AgZnIn [#156], neutral In vacancy defect (Vac_In), 27-atom cell, μi = μi(pure element)
functional: DFT-HSE06
remark: doubtful: it includes the strain energy of another functional's geometry
defect formation energy: 0.4 eV

Fe₂RhPd [#123], neutral Pd vacancy defect (Vac_Pd), 32-atom cell, μi = μi(pure element)
functional: r2SCAN+rVV10
remark: doubtful: it includes the strain energy of another functional's geometry
defect formation energy: 2.4 eV

Ca₅Bi₃ [#193], neutral antisite Ca on the Bi sublattice (Ca_Bi), calcium-rich, 32 atoms/cell
functional: SevenNet-l3i5 (machine-learned potential)
defect formation energy: 0.6 eV

BaMo6Te6 [P-6], neutral Te-on-Mo antisite (site 1 of 2), 26-atom cell, from the pure elements
functional: SevenNet-0 (machine-learned potential)
defect formation energy: 0.9 eV

Pb2CdSnSe4 [R-3m], neutral Pb vacancy, 32-atom cell, from the pure elements
functional: DFT-PBEsol
defect formation energy: 1.5 eV

Sc2Pt8As [P4/mmm], neutral Pt vacancy (site 2 of 3), 33-atom cell, from the pure elements
functional: SevenNet-l3i5 (machine-learned potential)
defect formation energy: 1.5 eV

In2TeSe [R-3m], neutral In vacancy, 28-atom cell, from the pure elements
functional: rVV10
remark: doubtful: it includes the strain energy of another functional's geometry
defect formation energy: 0.2 eV

FrRb2Ag3Sb2 [R-3m], neutral Sb-on-Ag antisite, 32-atom cell, from the pure elements
functional: DFT-HSE06
remark: doubtful: it includes the strain energy of another functional's geometry
defect formation energy: 1.4 eV

Mg₃ZrPt₂ [#26], neutral antisite Mg on the Pt sublattice (Mg_Pt) (next to 5 Mg and 4 Zr), 24-atom cell, μi = μi(pure element)
functional: DFT-r2SCAN
defect formation energy: 3.3 eV

TaWMo₁₄ [#123], neutral Mo vacancy defect (Vac_Mo) (site 1 of 5), 32-atom cell, μi = μi(pure element)
functional: DFT-PBEsol
defect formation energy: 3.5 eV

Yb₄Os₇Ge₆ [#229], neutral interstitial B (Bᵢ), 34-atom cell, μi = μi(pure element)
functional: DFT-HSE06
remark: doubtful: it includes the strain energy of another functional's geometry
defect formation energy: 0.7 eV

GeS₂-II, neutral interstitial H (Hᵢ), germanium-rich, 30 atoms/cell
functional: DFT-HSE06
remark: doubtful: it includes the strain energy of another functional's geometry
defect formation energy: 1.6 eV

Nb₁₀Si₆C [#162], neutral C self-interstitial (Cᵢ), 34-atom cell, μi = μi(pure element)
functional: DFT-r2SCAN
defect formation energy: -0.4 eV

CrAu₃ [#139], neutral Cr vacancy defect (Vac_Cr), gold-rich, 32 atoms/cell
functional: r2SCAN+rVV10
remark: doubtful: it includes the strain energy of another functional's geometry
defect formation energy: 0.6 eV

NiAg₅Cu₆Sn₄ [#6], neutral antisite Ag on the Cu sublattice (Ag_Cu) (next to 2 Ag, 4 Cu, 2 Ni and 4 Sn), 32-atom cell, μi = μi(pure element)
functional: PET-OMat-S (machine-learned potential)
defect formation energy: 0.2 eV

Ga₃Al₄BN₈ [#8], neutral B self-interstitial (Bᵢ), 48-atom cell, μi = μi(pure element)
functional: PET-OMat-S (machine-learned potential)
defect formation energy: 2.3 eV

CoTeBr [#12], neutral Co self-interstitial (Coᵢ), 36-atom cell, μi = μi(pure element)
functional: r2SCAN+rVV10
remark: doubtful
defect formation energy: 1.5 eV

TaIrCoAl [#99], neutral antisite Al on the Ta sublattice (Al_Ta), 32-atom cell, μi = μi(pure element)
functional: vdW-DF-cx
remark: doubtful: it includes the strain energy of another functional's geometry
defect formation energy: 0.1 eV

Cs₂Li₃GaO₄ [#72], neutral Li vacancy defect (Vac_Li) (site 1 of 2), 40-atom cell, μi = μi(pure element)
functional: DFT-HSE06
remark: doubtful: it includes the strain energy of another functional's geometry
defect formation energy: 4.8 eV

Cd₅HgS₃Se₃ [#8], neutral Se vacancy defect (Vac_Se) (site 3 of 3), 36-atom cell, μi = μi(pure element)
functional: GAM
remark: doubtful: it includes the strain energy of another functional's geometry
defect formation energy: 1.8 eV

CaScHf₂N₄ [#74], neutral Hf vacancy defect (Vac_Hf) (site 2 of 2), 32-atom cell, μi = μi(pure element)
functional: DFT-PBEsol
defect formation energy: 7.7 eV

Mg₂Pd₃Sn₂ [#160], neutral antisite Mg on the Pd sublattice (Mg_Pd) (site 1 of 3), 28-atom cell, μi = μi(pure element)
functional: PET-OMAD-S (machine-learned potential)
defect formation energy: 1.9 eV

Sc₄CdZnO₈ [#216], neutral O vacancy defect (Vac_O) (next to 1 Cd and 3 Sc), 28-atom cell, μi = μi(pure element)
functional: MACE-MPA-0 (machine-learned potential)
defect formation energy: 5.2 eV

Ti3Mo4RuN8 [Cm], neutral N vacancy (site 6 of 8), 32-atom cell, from the pure elements
functional: DFT-HSE06
remark: doubtful: it includes the strain energy of another functional's geometry
defect formation energy: 0.8 eV